Calculated properties

crystal	space group	system	theory	remark	result
CaF₂	Fm-3m	migration of the tin interstitial, path: the lowest for long-range travel, charge +2	HSE06	depends on the cell's size; a rival form or path lies close; not checked against measurements	lowest principal value of the saddle's elastic dipole less the ground state's orientation average (positive if it expands the crystal) 0.3 eV; middle principal value of the saddle's elastic dipole less the ground state's orientation average (positive if it expands the crystal) 2.6 eV; highest principal value of the saddle's elastic dipole less the ground state's orientation average (positive if it expands the crystal) 8.9 eV
SiH₃ on the (10-15) surface of ruthenium precovered with 8.9 oxygen atoms per nm²	-	supercell area of 1.35 nm²	optB88-vdW//rev-vdW-DF2	the same calculation in rev-vdW-DF2 missed its lab check on clean surfaces; the layer rearranges into a higher form than its reference, and a lower one may exist; an adsorbed state may be short-lived; the search may have missed a lower arrangement of the layer	change in adsorption energy from the clean surface (positive if weaker) 0.63 eV
Ti(C₂H₈O₇P₂)(OH)₂(H₂O)₂²⁺ (aq)	-	octahedral, singlet, ligand bound by 2 phosphoryl O, protonated at alcohol O and phosphoryl O ×4; ligand, in any protonation state: 1-hydroxyethane-1,1-diphosphonate	B3LYP-D4/C-PCM with no outer waters	-	bond length from Ti to the ligand's phosphoryl O 2.086 Å; bond length from Ti to hydroxide 1.785 Å; bond length from Ti to water 2.089 Å
the reaction Ta(CH3)3Cl* → Ta(CH3)2Cl* + CH3* on Al-terminated Al3Ta(110) precovered with 2.9 C2H5 per nm²	-	1.4 nm² cell	rev-vdW-DF2	this method missed its lab check on clean surfaces' barriers; the saddle has no imaginary mode on a rigid slab	activation barrier from the adsorbed reactant 0.98 eV; reverse activation barrier from the separately adsorbed products 0.96 eV
clean (10-10) surface of wurtzite ZnO	-	surface Zn atom (bonded to H and 3 O; 0.9 Å below the adsorbate-free surface's top heavy atom) beside the adsorbed product of the step SiH3* → SiH2* + H* (earlier: SiH3(NiPr2) dissociates at its bond to NiPr2), adsorbate coverage of 0.75 per nm²	HSE06 ΔSCF on r2SCAN+rVV10 geometries	its lab check passed, but had no case like this; the product may have lower forms	core-level Zn 2p3/2 binding-energy shift (relative to the substrate's own line) 0.56 eV
solid Mo(C5H5)(allyl)(CO)2	-	molecular crystal, SG P21/c, 8 f.u./primitive cell, hypothetical packing from the Cr analog, disordered structure modeled as ordered	PBE0-D4//rev-vdW-DF2	the same calculation in rev-vdW-DF2 missed its lab check on differences between like compounds	sublimation enthalpy at 298 K 79.7 kJ/mol
ZrSi₂	Cmcm	solute Os atoms, rich limits from the elemental reference phases or the onset of spontaneous vacancy formation, neglecting secondary compound phases	RPBE on r2SCAN geometries	the same calculation in r2SCAN missed its lab check; this route is in doubt	equilibrium activation energy of diffusion by Zr vacancies, from its most stable site (Zr-rich) 9.48 eV; equilibrium activation energy of diffusion by Zr vacancies, from its most stable site (Si-rich) 6.15 eV
HfO₂(001) (monoclinic), hydroxylated, 7.6 bridging OH·nm⁻²	-	ordered monolayer of the silanetriol C18H40O3Si (O-H* + R-Si(OH)3 → O-Si(OH)2R* + H2O, R = octadecyl), molecular coverage 3.79 nm⁻², 1 per periodic cell	optB88-vdW on rev-vdW-DF2 geometries	this kind of calculation missed its lab check; such changes were mostly too negative; the silanes aren't cross-linked	change in work function on coating (the step in the vacuum level, with no band bending) -0.63 eV
rock-salt PbSe	-	C(Pb)	HSE06	a further charge may be stable; this method missed its lab check	highest stable charge 2 e
bare TiN (100) substrate	-	C atom (bonded to 3 H and Zn; one of 2 alike) of intact adsorbed ZnMe2, adsorbate coverage of 0.86 per nm²	r2SCAN on r2SCAN+rVV10 geometries	the hole is probably overscreened in this small cell	Bader charge of C (with the core hole, counting its charge) -1.19 e; adsorbate's gain of Bader electrons with the core hole (which overstates the charge transfer) 0.49
α-Al₂O₃	-	Si(Al)-C(O), lowest-energy structure taken separately for each charge	DD-r2SCAN	not checked against measurements	relaxation volume (charge -1, Fermi level at the valence band top) 4.8 Å³; relaxation volume (charge -1, Fermi level at the conduction band bottom) -3.3 Å³; slope of the formation energy with tensile biaxial strain in the (001) plane (charge -1, Fermi level at the valence band top) -228 meV/%; slope of the formation energy with tensile strain under uniaxial stress along [100] (charge -1, Fermi level at the valence band top, minimum over orientations) -94 meV/%; slope of the formation energy with tensile strain under uniaxial stress along [100] (charge -1, Fermi level at the valence band top, maximum over orientations) -61 meV/%
amorphous In-Ga-Zn-O (In:Ga:Zn = 1:3:6)	-	mean spectrum of 64 random O atoms, no defects, spectrum broadened by 1 eV and calibrated in energy to the experimental ZnO peak	r2SCAN with half a core hole	such values missed their lab check; a learned potential made the glass	onset of the O K-edge absorption (where the cross-section reaches 0.25 Mb) 532.10 eV; centroid of the O K-edge absorption (over 528 to 548 eV) 538.92 eV; peak energy of the O K-edge absorption (the only peak) 537.5 eV
interstitial fluorine beneath the stepped Mo(321) surface	-	F adlayer at 10.8 at./nm² (6 at./cell), most weakly held atom buried at its energetically preferred site 2.15–4.3 Å down, rest of the layer still on the surface	rev-vdW-DF2	-	height of F above the clean surface's top atoms -3.91 Å; distance from F to the nearest Mo 2.03 Å; distance from F to the nearest other F of the layer 4.53 Å; Bader charge of F -0.81 e
missing nitrogen atom with 2 added hydrogen atoms near the interface of Si₃N₄ with the polar faces of Al₀.₂₅Ga₀.₇₅N	-	1.4 Å inside Al₀.₂₅Ga₀.₇₅N from interface 1, where its (0001) metal face meets Si₃N₄	TASK	one site in one model; the passivant doesn't stay bonded at the defect; its depth differs with its charge; the same calculation in HSE06 missed its lab check	transition level above valence band of Al0.25Ga0.75N (+3/+1) 1.62 eV
(101) surface of α-cristobalite SiO₂ with 4.9 Q³ silanols/nm²	-	band of the umbrella of CH3 bonded to C (one mode per cell) at the reacting site before the step O-Hf(NEtMe)(OH)2* + H2O → O-Hf(OH)3* + HNEtMe (earlier: Hf(NEtMe)4 binds at O-H and loses NEtMe as HNEtMe, then H2O replaces the grafted group's NEtMe with OH, releasing HNEtMe (twice)), 1.6 nm² surface cell	PBEsol	not checked against measurements; rough, from few k-points	infrared intensity (per cell, summed over both in-plane directions) 21 km/mol
SiO₂/Si₀.₅Ge₀.₅(001) strained to Si	-	O atom (bonded to 2 Si at 1.62 Å with an angle of 148°; 2.4 Å from the defect's centre; 5.5 Å into the amorphous SiO2 from the other interface) at an O vacancy (charge 0; 4.5 Å into the amorphous SiO2 from the interface) in a stack	HSE06	one small model of the interface; the alloy is an ordered stand-in	intrinsic-atomic-orbital (IAO) charge of O (ground state) -0.92 e